First-principles data

Task: estimate the r²SCAN+SOC result for W on the Sc site (15-fold site) in hexagonal Sc5Si3 (P6_3/mcm) (1 of 30 replaced).
Answer: density of states within about 0.4 eV of the Fermi level 0.598 states/eV per atom